Simulation summary

crystal; symmetry; case; functional; conduction-band effective mass [m_e]
orthorhombic ordered Sn0.25Ge0.75O2; Immm; -; LAK; 0.25
rhombohedral ordered AlAs0.75Sb0.25; R3m; +3.6% biaxial strain parallel to (10-10), zero out-of-plane strain; PBE; 0.08
cubic cesium lead triiodide; Pm-3m; lattice fixed to that of CsPbBr3; PW91; 0.11
orthorhombic GeO8SiSn2; Cmm2; +1% biaxial strain parallel to (001); PBE; 0.21